DFT results

* 3C-SiC, Si-site Be, 3C polytype, charge 0, spin 1, about C2v symmetry, nucleus: Si with 4 C at 1.86 to 1.89 Å, 3.66 Å from the atom with the most spin, mean of 2 alike: PBEsol on HSE06 geometries (remark: the isotropic part lacks core polarization) isotropic ²⁹Si hyperfine coupling a 2.71 MHz, axial ²⁹Si hyperfine coupling b (A∥ = a + 2b) -0.23 MHz
* β-Si3N4, complex of Si-site P and Si-site Ti, charge -2, spin 1/2, about C1 symmetry, nucleus: Si with 4 N at 1.68 to 1.75 Å, 3.1 Å from the atom with the most spin, the higher in isotropic coupling's size of 2 such: DD-PBE0 on HSE06 geometries (remark: the isotropic part lacks core polarization) isotropic ²⁹Si hyperfine coupling a -26.9 MHz, axial ²⁹Si hyperfine coupling b (A∥ = a + 2b) -1.47 MHz